{"compound": "Ta2NbSi (tantalum niobium silicide)", "space_group": "Ama2", "method": "r2SCAN meta-GGA", "remark": "doubtful: the cell and its end members may not have kept one structure", "Nb3Si–Ta3Si mixing energy (Pm-3n endmembers as reference) [meV per atom]": 1.303}